First-principles data

crystal & system & theory & remark & E(+1/-2) − E_V, with E_V of amorphous InGa₃Zn₂O₈ [eV] \\
\hline
near-interfacial O_i defect in an a-Al₂O₃/a-InGa₃Zn₂O₈ stack & amorphous InGa₃Zn₂O₈ layer, 6.9 Å away from interface 2, bonded to 2 oxygen when the charge is +2, and to 1 gallium and 2 indium when it is -2 & HSE06 & one site in one model; a metastable level; includes a wider rearrangement of the stack; the defect moves or rebonds away from this site; its depth differs with its charge; this method missed its lab check & 1.63 \\